Computed values

Formula  Symmetry  Functional  Result
Tl3B3Se10  P-1, #2  r²SCAN  electrons per atom (filled shells, Tl 6s) 1.9; band centre from the valence band top (filled shells, Tl 6s) -4.66 eV; electrons per atom (filled shells, Tl 6p) 0.9; electrons per atom (filled shells, B 2p) 2.4; electrons per atom (filled shells, Se 4p) 4.2; band centre from the valence band top (filled shells, Se 4p) -2.90 eV
GaSiTe3  C2/m, #12  r2SCAN+rVV10  electrons per atom (filled shells, Ga 4s) 1.2; band centre from the valence band top (filled shells, Ga 4s) -6.37 eV; electrons per atom (filled shells, Ga 4p) 1.9; electrons per atom (filled shells, Si 3p) 2.5; electrons per atom (filled shells, Te 5s) 1.8; band centre from the valence band top (filled shells, Te 5s) -11.06 eV
Ba2InBiSb  P21/m  r2SCAN+rVV10  electrons per atom (filled shells, Ba 5p) 6.0; band centre from the Fermi level (filled shells, Ba 5p) -14.52 eV; electrons per atom (filled shells, In 5s) 1.4; band centre from the Fermi level (filled shells, In 5s) -5.61 eV; electrons per atom (filled shells, In 5p) 2.0; electrons per atom (filled shells, Bi 6s) 1.8
Ag4Mo5O17  P-1  r²SCAN  electrons per atom (filled shells, Ag 4d) 9.8; band centre from the valence band top (filled shells, Ag 4d) -1.75 eV; electrons per atom (filled shells, Mo 4d) 3.4; band centre from the valence band top (filled shells, Mo 4d) -5.30 eV; electrons per atom (filled shells, O 2p) 4.8; band centre from the valence band top (filled shells, O 2p) -3.83 eV
Ta6MnFe  I4/mmm, #139  r²SCAN  electrons per atom (filled shells, Ta 5d) 4.0; band centre from the Fermi level (filled shells, Ta 5d) -2.18 eV; electrons per atom (filled shells, Mn 3d) 5.9; band centre from the Fermi level (filled shells, Mn 3d) -1.66 eV; electrons per atom (filled shells, Fe 3d) 6.8; band centre from the Fermi level (filled shells, Fe 3d) -2.07 eV
C10H12O4S  P21  r2SCAN+rVV10  electrons per atom (filled shells, C 2p) 2.9; band centre from the valence band top (filled shells, C 2p) -3.98 eV; electrons per atom (filled shells, H 1s) 0.7; band centre from the valence band top (filled shells, H 1s) -4.56 eV; electrons per atom (filled shells, O 2p) 4.6; band centre from the valence band top (filled shells, O 2p) -2.93 eV
Nb14WRh  Cmmm, #65  r²SCAN  electrons per atom (filled shells, Nb 4d) 4.2; band centre from the Fermi level (filled shells, Nb 4d) -1.78 eV; electrons per atom (filled shells, W 5d) 5.0; band centre from the Fermi level (filled shells, W 5d) -1.98 eV; electrons per atom (filled shells, Rh 4d) 8.1; band centre from the Fermi level (filled shells, Rh 4d) -3.21 eV
FrCoAmSe3  Cmcm  r2SCAN+rVV10  electrons per atom (filled shells, Co 3d) 7.5; band centre from the Fermi level (filled shells, Co 3d) -2.72 eV; electrons per atom (filled shells, Am 6d) 2.1; electrons per atom (filled shells, Am 5f) 6.4; band centre from the Fermi level (filled shells, Am 5f) -0.81 eV; electrons per atom (filled shells, Se 4p) 4.7
BaAg(CO3)2  C2/c  r²SCAN  electrons per atom (filled shells, Ag 4d) 9.5; band centre from the valence band top (filled shells, Ag 4d) -2.63 eV; electrons per atom (filled shells, Ba 5p) 6.0; band centre from the valence band top (filled shells, Ba 5p) -10.58 eV; electrons per atom (filled shells, C 2p) 1.4; band centre from the valence band top (filled shells, C 2p) -6.18 eV
Y2Co3Ge  P63/mmc  r²SCAN  electrons per atom (filled shells, Ge 4p) 3.3; band centre from the Fermi level (filled shells, Ge 4p) -3.22 eV
C2H15MgNO11S  P-1, #2  r2SCAN+rVV10  electrons per atom (filled shells, N 2p) 3.8; band centre from the valence band top (filled shells, N 2p) -6.87 eV; electrons per atom (filled shells, H 1s) 0.4; band centre from the valence band top (filled shells, H 1s) -6.38 eV; electrons per atom (filled shells, C 2p) 2.3; band centre from the valence band top (filled shells, C 2p) -4.94 eV
MgCrP4O12  C2/c, #15  r2SCAN+U  electrons per atom (filled shells, Cr 3d) 4.3; band centre from the valence band top (filled shells, Cr 3d) -1.97 eV; electrons per atom (filled shells, P 3p) 0.9; band centre from the valence band top (filled shells, P 3p) -8.25 eV; electrons per atom (filled shells, O 2p) 4.8; band centre from the valence band top (filled shells, O 2p) -6.14 eV
Bi3O4Br  Pnna, #52  r²SCAN  electrons per atom (filled shells, Br 4p) 5.6; band centre from the valence band top (filled shells, Br 4p) -1.54 eV
CsGaBP2O8(OH)  P2_1/c, #14  r²SCAN  electrons per atom (filled shells, H 1s) 0.3; band centre from the valence band top (filled shells, H 1s) -6.88 eV; electrons per atom (filled shells, B 2p) 1.1; band centre from the valence band top (filled shells, B 2p) -6.63 eV; electrons per atom (filled shells, P 3p) 1.1; band centre from the valence band top (filled shells, P 3p) -5.23 eV
BaSrNi4Sn2  P-6m2, #187  r²SCAN  electrons per atom (filled shells, Sn 5p) 3.5; band centre from the Fermi level (filled shells, Sn 5p) -3.02 eV
RbSnP2S7  C2  r2SCAN+rVV10  electrons per atom (filled shells, Rb 4p) 6.0; band centre from the valence band top (filled shells, Rb 4p) -11.34 eV; electrons per atom (filled shells, Sn 5s) 1.6; band centre from the valence band top (filled shells, Sn 5s) -6.56 eV; electrons per atom (filled shells, Sn 5p) 1.7; electrons per atom (filled shells, P 3p) 2.8
CaPd3S4  Pm-3n, #223  r²SCAN  electrons per atom (filled shells, Pd 4d) 8.9; band centre from the Fermi level (filled shells, Pd 4d) -2.56 eV; electrons per atom (filled shells, S 3p) 4.7; band centre from the Fermi level (filled shells, S 3p) -3.13 eV
Mg2Pd3P2  C2/m, #12  r²SCAN  electrons per atom (filled shells, Pd 4d) 9.3; band centre from the Fermi level (filled shells, Pd 4d) -3.66 eV; electrons per atom (filled shells, P 3p) 4.0; band centre from the Fermi level (filled shells, P 3p) -4.23 eV
Hf10Ga6C  P-31m, #162  r²SCAN  electrons per atom (filled shells, Hf 5d) 3.0; band centre from the Fermi level (filled shells, Hf 5d) -2.02 eV; electrons per atom (filled shells, Ga 4s) 1.1; band centre from the Fermi level (filled shells, Ga 4s) -6.65 eV; electrons per atom (filled shells, Ga 4p) 2.5; band centre from the Fermi level (filled shells, Ga 4p) -2.27 eV
Pd8Zn2P  P4/mmm, #123  r²SCAN  electrons per atom (filled shells, Pd 4d) 9.4; band centre from the Fermi level (filled shells, Pd 4d) -2.70 eV; electrons per atom (filled shells, Zn 3d) 10; band centre from the Fermi level (filled shells, Zn 3d) -6.88 eV; electrons per atom (filled shells, P 3p) 3.4; band centre from the Fermi level (filled shells, P 3p) -5.30 eV
Ca2Pd4GaAl3  P-4m2, #115  r²SCAN  electrons per atom (filled shells, Pd 4d) 9.4; band centre from the Fermi level (filled shells, Pd 4d) -3.73 eV; electrons per atom (filled shells, Ga 4s) 1.3; band centre from the Fermi level (filled shells, Ga 4s) -6.57 eV; electrons per atom (filled shells, Ga 4p) 2.3; band centre from the Fermi level (filled shells, Ga 4p) -2.99 eV
Na6VI8  Fm-3m, #225  r2SCAN+U+rVV10  electrons per atom (filled shells, V 3d) 3.7; band centre from the valence band top (filled shells, V 3d) -0.50 eV; electrons per atom (filled shells, I 5p) 5.6; band centre from the valence band top (filled shells, I 5p) -1.78 eV
MnIrPd6  Fm-3m, #225  r²SCAN  electrons per atom (filled shells, Mn 3d) 5.4; band centre from the Fermi level (filled shells, Mn 3d) -3.00 eV; electrons per atom (filled shells, Ir 5d) 7.9; band centre from the Fermi level (filled shells, Ir 5d) -2.69 eV; electrons per atom (filled shells, Pd 4d) 9.3; band centre from the Fermi level (filled shells, Pd 4d) -2.85 eV
RuRhPt6  P4/mmm, #123  r²SCAN  electrons per atom (filled shells, Ru 4d) 7.1; band centre from the Fermi level (filled shells, Ru 4d) -3.13 eV; electrons per atom (filled shells, Rh 4d) 8.2; band centre from the Fermi level (filled shells, Rh 4d) -2.52 eV; electrons per atom (filled shells, Pt 5d) 8.9; band centre from the Fermi level (filled shells, Pt 5d) -3.71 eV